Calculated properties

1. β-silicon nitride, complex formed by Ti substituting for Si and a vacant N site (TiSi–VN), charge -2, spin 1/2, on the N site with 3 Si at a mean 1.74 Å, about Cs symmetry, nucleus: Si with 4 N at 1.67 to 1.75 Å, 2.99 Å from the atom with the most spin, mean of 2 alike: HSE06 Voronoi spin population of the atom 0.003 electrons, s contribution to the site's PAW-sphere spin magnetisation 0.001 electrons, p-projected spin magnetization within the atom's PAW sphere 0.002 electrons
2. gaseous VO(OiPr)3, name: triisopropoxooxovanadium: ωB97M-V//ωB97X-D3(BJ) E(cation//cation) − E(cation//neutral) -0.49 eV, change in anion energy upon geometry optimization from the neutral structure -1.04 eV
3. gas-phase abstraction Co(tmeda)Cl2 + CH3 → Co(tmeda)Cl + CH3Cl, tmeda: tetramethylethylenediamine: ωB97M-V//ωB97X-D3(BJ) (remark: this method missed its lab check on activation energies) TS enthalpy relative to isolated reactants (triplet surface, T = 298 K) 91.4 kJ mol⁻¹
4. gaseous W(CO)5(PH3)⁺, doublet, cation of: pentacarbonyl(phosphine)tungsten: ωB97X-D3(BJ) centre-to-ligand W–C distance 2.097 Å, tungsten–phosphorus distance 2.514 Å, minimum C-W-C angle 84 °, θ_max(C–W–C) 179 °, θ_min(C–W–P) 89 °, max. bond angle C-W-P 178 °
5. Al(CH3CH(CH3)O)Cl adsorbed on Al-terminated γ-TiAl(110): r2SCAN+rVV10//rev-vdW-DF2 (remark: the same calculation in rev-vdW-DF2 missed its lab check; the slab's lower magnetic state isn't used) formation energy E_f with respect to solid aluminum and gaseous CH4, H2O, HCl and H2 -1.64 eV
6. a-SiO2 with a surface OH coverage of 4.1 per nm², reaction Ru(PhEt)(Et-chd) → Ru(PhEt)* + Et-chd (Ru(PhEt)(Et-chd) = (1-ethyl-1,4-cyclohexadiene)(ethylbenzene)ruthenium) at a full inhibitor layer of acetic acid (bound by AcOH + OH* → C2H3O2* + H2O; 3.4 per nm²), slab cell with a surface area of 1.45 nm²: HSE06-D3(BJ)//r2SCAN+rVV10 (remark: not checked against measurements; one patch of a glass that a learned potential made; the slab has a lower form) reaction energy between isolated reactants and isolated products 2.24 eV
7. isolated slab of 6 cation layers cleaved from bulk rutile TiO2 (P42/mnm) along the (100) plane, -2% in-plane biaxial strain, unpassivated: one-shot HSE06 on r2SCAN+rVV10 orbitals and geometries (remark: not checked against measurements; the k-mesh can miss a band edge) energy from the valence band maximum to the vacuum level (average of both surfaces) 8.75 eV
8. a-SiCN:H (21 at.% H, Si46N32C26H28), one Cl2 molecule: r2SCAN+rVV10 (remark: not checked against measurements; the glass is a bond-switching model; for the intact gas, which may also react with the glass; in some cells the gas is partly an ion, which semilocal DFT favours) median over 5 cells of the minimum solution energy (relative to the free gas, negative if bound) -0.31 eV, solution energy E_sol including ZPE at the lowest-energy site (vs. the free gas, negative = bound, median of 5 cells) -0.28 eV
9. amorphous 4:1:1 indium-gallium-zinc oxide, O atom (bonded to 4 In; 2.71 Å from the defect) at interstitial H (charge -1; as H on metal; nearest metals In at 1.8 Å, In at 2.0 Å, In at 2.9 Å, In at 3.0 Å and Ga at 3.0 Å): r2SCAN (remark: not checked against measurements; a learned potential made the glass; usually not the lowest form at this charge; without the cell's charged background, about 0.2 eV higher per unit of positive charge; with the core hole its sign may differ) initial-state O 1s core-level binding energy shift relative to the O average in the defect-free film -0.28 eV, defect-induced initial-state shift in the O 1s binding energy of the same atom -0.36 eV
10. Pt(111) (clean surface), tricarbonyl(trimethylenemethane)ruthenium adsorbed on a full inhibitor layer of butanethiol (bound by BuSH → C4H9S* + ½ H2; 5.4 per nm²), less one molecule per cell,, 10 Pa gas pressure, 1.67 nm² cell: transition-state theory on rev-vdW-DF2//r2SCAN+rVV10 (remark: not checked against measurements; with estimated vibrations) log10 θeq of the intact molecule at 250 °C, neglecting reactions -9.5
11. wurtzite ZnO with Li on 16.7% of the cation sites and B on 16.7% of the cation sites, stress-free, one quasi-random Zn32Li8B8O48 cell: r2SCAN+rVV10 (remark: not checked against measurements) open-circuit longitudinal sound velocity along the c axis 5.93 km s⁻¹
12. Rh [Fm-3m], As on Rh's site: r2SCAN defect relaxation volume (216-site supercell) 0.9 Å^3, shortest defect–Rh distance 2.69 Å, Bader charge on the As point-defect atom 0.11 e
13. an adlayer of atomic P on Mo(110), 1.12 nm² cell: RPBE//rev-vdW-DF2 mean energy of formation per adsorbate from PH3(g) and H2(g) at 0.9 per nm² -2.07 eV, mean energy of formation per adsorbate from PH3(g) and H2(g) at 2.7 per nm² -2.13 eV, mean energy of formation per adsorbate from PH3(g) and H2(g) at 5.3 per nm² -1.81 eV, mean energy of formation per adsorbate from PH3(g) and H2(g) at 8.0 per nm² -1.55 eV, mean energy of formation per adsorbate from PH3(g) and H2(g) at 10.7 per nm² -1.26 eV, mean energy of formation per adsorbate from PH3(g) and H2(g) at 12.5 per nm² -1.08 eV
14. the gas-phase reaction Nb(NtBu)H3 → Nb(NtBu)H2 + H: a collision-limit estimate on ωB97M(2)//PBE0-D3(BJ) (remark: not checked against measurements) upper bound on log10(k∞/s⁻¹) at 200 °C -16.0, upper bound on log10(k∞/s⁻¹) at 300 °C -10.2, upper bound on log10(k∞/s⁻¹) at 400 °C -6.1
15. Pca2₁ ZrO2 with 3.12% Zn on cation sites, compensated by vacancies on 1.56% of O sites, cell and ions relaxed to zero stress, single Zr31ZnO63 SQS cell, single-domain state, 1 along the long axis, 3 along P measured from the fluorite phase: HSE06 (remark: not checked against measurements) piezoelectric constant e33 -1.23 C/m², piezoelectric constant e31 -1.91 C/m², piezoelectric constant e32 -1.78 C/m², piezoelectric constant e15 -0.28 C/m², piezoelectric constant e24 0.61 C/m²
16. a-InGaZnO4 with a surface OH coverage of 6.9 per nm², bis(ethylcyclopentadienyl)ruthenium adsorbed on a full inhibitor layer of butanethiol (bound by BuSH + OH* → C4H9S* + H2O; 5.2 per nm²), less one molecule per cell,, 10 Pa gas pressure, 1.16 nm² cell: transition-state theory on rev-vdW-DF2//r2SCAN+rVV10 (remark: not checked against measurements; one patch of a glass that a learned potential made; the slab has a lower form; with estimated vibrations) log10 θeq of the intact molecule at 250 °C, neglecting reactions -9.0
17. a-HfO2 with a surface OH coverage of 6.7 per nm², reaction C3H9Si* + H2O → C3H10OSi + H* at a full inhibitor layer of (diethylamino)trimethylsilane (bound by SiMe3(NEt2) + H* → SiC3H9* + C4H11N; 2.5 per nm²), 10 Pa gas pressure, 1.19 nm² cell: transition-state theory on HSE06-D3(BJ)//r2SCAN+rVV10 (remark: r2SCAN+rVV10 missed its lab check on layers' densities and losses; one patch of a glass that a learned potential made; the loss may only thin the layer; with estimated vibrations) log10(net TOF / s⁻¹) at 150 °C, without competing reactions -14.6, log10(net TOF / s⁻¹) at 250 °C, without competing reactions -11.7, log10(net TOF / s⁻¹) at 350 °C, without competing reactions -9.7, log10(net TOF / s⁻¹) at 450 °C, without competing reactions -8.3
18. alpha-phase Al2O3 with a clean exposed (0001) plane, ordered monolayer of the phosphonic acid C6H6F9O3P (R-PO(OH)2 → RPO3H* + H*, R = 1H,1H,2H,2H-perfluorohexyl, H* on a surface anion), 3.41 molecules/nm², 2 per cell: optB88-vdW on rev-vdW-DF2 geometries (remark: this kind of calculation missed its lab check; such changes were mostly too negative; protons moved, so the layer isn't quite the equation's product; includes a rearrangement of the surface) Φ_coated − Φ_uncoated (step in E_vac at zero band bending) 2.06 eV
19. SiH4 adsorbed on hydroxylated tetragonal SrTiO3(001), SrO-ended, with 3.3 OH that bridge two Sr and 3.3 lattice OH per nm², coverage 0.83 per nm², intact: r2SCAN+rVV10 (remark: the real surface's reconstruction is left out; the surface is metastable, as it has a lower form) d_min(H_ads-Sr_surf) 2.53 Å, d_min(Si_ads-O_surf) 1.80 Å, largest Si-H bond length change, adsorbed minus free molecule 0.119 Å
20. dissociation of gaseous RhH(CO)3⁻ into RhH(CO)2⁻ and CO: ωB97M-V//ωB97X-D3(BJ) (remark: not checked against measurements) energy of dissociation at 0 K 1.31 eV
21. the reaction CH3C(C)CCH2* → CH3CC* + CH2C* on Ru/Si-terminated CsCl-type RuSi(110): RPBE//rev-vdW-DF2 forward activation barrier from the adsorbed reactant 1.14 eV
22. NiSi(010) (clean surface, Pnma indexing, b = shortest axis), Si atom (bonded to 3 H, and to 2 Ni and Si of the surface) of intact adsorbed SiH3, θ = 0.89 nm⁻²: r2SCAN ΔSCF on r2SCAN+rVV10 geometries (remark: not checked against measurements; the thin slab distorts; the surface is metastable, as it has a lower form; at best metastable, as a reacted form is lower) shift in Si 2p3/2 core ionisation energy (binding energy plus adsorbate-free surface work function) relative to silicon attached to 4 H in SiH4 gas -2.24 eV, initial-state Si 2p3/2 CLS vs Si bonded to 4 H in SiH4(g), after adding Φ of the adsorbate-free surface 1.42 eV, core-hole relaxation component of the silicon 2p3/2 binding energy shift relative to Si bonded to 4 H in an isolated SiH4 molecule, vacuum-aligned by adding the work function of the adsorbate-free slab -3.66 eV
23. wurtzite gallium nitride [No. 186], complex formed by O substituting for N and a vacant Ga site (ON–VGa), spin-1/2 center with charge -1 and roughly C1 symmetry: HSE06 N↑ − N↓ summed over all Ga atoms -0.01 electrons, N↑ − N↓ summed over all N atoms 1.01 electrons, N↑ − N↓ summed over all O atoms 0.00 electrons
24. gas-phase reaction InMe2(SH) → InMe2 + SH: ωB97M-V//PBE0-D3(BJ) in PySCF (remark: not checked against measurements) bond dissociation energy at 298 K (as an enthalpy) 335.4 kJ mol⁻¹
25. bare W(110), reaction HfCp(NMe2)3 → C11H22HfN3* + H* (by C-H scission; HfCp(NMe2)3 = (cyclopentadienyl)tris(dimethylamido)hafnium) at a full inhibitor layer of butanoic acid (bound by nPrCOOH → C4H7O* + O* + ½ H2; 4.0 per nm²), 1.48 nm² cell, gas at 10 Pa: transition-state theory on optB88-vdW//r2SCAN+rVV10 (remark: not checked against measurements; a product has no bond to the surface, and might desorb; assumes that the H is carried off; with estimated vibrations) log10(net TOF / s⁻¹) at 150 °C, without competing reactions -2.9, log10(net TOF / s⁻¹) at 250 °C, without competing reactions -3.7, log10(net TOF / s⁻¹) at 350 °C, without competing reactions -4.2
26. the reaction Sc(N(CH3)2)3(g) + 3/2 [AlCl3]2(g) + 3 H2(g) → Al3Sc(s) + 3 HCN(g) + 3 CH4(g) + 9 HCl(g): ωB97M(2) with measured sublimation enthalpies and rev-vdW-DF2's formation energy of the solid (remark: the same calculation in ωB97M-V missed its lab check) heat of reaction at 298 K (ΔH) 12.70 eV
27. sinoite (disilicon dinitride oxide), B substituting for O (BO): HSE06 (remark: a further charge may be stable) highest stable charge state 3 e, q_min (lowest stable charge state) -2 e
28. isolated Mg atom on defective free-standing ML 1H-WSe2 (one V_Se, upper Se sublayer): rev-vdW-DF2 on r2SCAN+rVV10 geometries (remark: not checked against measurements; the top is a crossing of two electronic states) top-to-bottom penetration barrier (Eb) from the as-landed adsorbed state 4.49 eV, Ea for penetration of the sheet from below, from the landing site 3.61 eV
29. hydroxylated monoclinic ZrO2(-111), with 4.5 bridging OH per nm², reaction O-H* + MoO2Cl2 → O-MoO2Cl* + HCl at a full inhibitor layer of (dimethylamino)trimethylsilane (bound by SiMe3(NMe2) + H* → SiC3H9* + C2H7N; 3.0 per nm²), less one molecule per cell,, 1.33 nm² cell: HSE06-D3(BJ)//r2SCAN+rVV10 (remark: not checked against measurements; from a constrained structure, not a true saddle; the products lie above the transition state) ETS relative to the separated reactants -2.18 eV, ETS(inhibited) − ETS(uninhibited), each at its best site 0.15 eV
30. isolated neutral C–O atom pair, lowest potential curve found, separated-atom asymptote set to zero: scalar-relativistic PBE0 (remark: not checked against measurements) two-body interaction energy at 0.6 Å separation 62.92 eV, two-body interaction energy at 0.7 Å separation 23.96 eV, two-body interaction energy at 0.8 Å separation 4.037 eV, two-body interaction energy at 0.9 Å separation -5.637 eV, two-body interaction energy at 1 Å separation -9.805 eV
31. amorphous 2:1:1 indium-gallium-zinc oxide, O atom (neighbours Zn at 1.93 Å (which has 4 O), Zn at 1.95 Å (4 O), In at 2.14 Å (6 O), Ga at 2.16 Å (5 O); 3.12 Å from the defect) at an O vacancy (charge 0; the missing O was bonded to 1 Ga and 2 Zn; nearest metals Ga at 1.6 Å, Zn at 1.6 Å, Zn at 2.8 Å, Zn at 3.0 Å and Zn at 3.3 Å), broadening = 1 eV, energy calibrated to expt. ZnO peak: LAK with a full core hole on r2SCAN geometries (remark: such values missed their lab check; a learned potential made the glass) X-ray absorption peak energy Ep (O K edge, 5th of 5 peaks) 547.1 eV
32. missing oxygen atom in amorphous Ga-Zn oxide with an Ga-to-Zn atomic ratio of 1:1, number of atoms: 162, sample index: 5: HSE06 (relaxed in HSE06) + transition-state theory with r2SCAN prefactors (remark: a learned potential made the glass; not checked against measurements; a lower path may be missing) common logarithm of the defect's diffusion coefficient in cm² s⁻¹, charge state +2, 100 °C -21.9, common logarithm of the defect's diffusion coefficient in cm² s⁻¹, charge state +2, 200 °C -17.5, common logarithm of the defect's diffusion coefficient in cm² s⁻¹, charge state +2, 300 °C -14.8, common logarithm of the defect's diffusion coefficient in cm² s⁻¹, charge state +2, 400 °C -12.9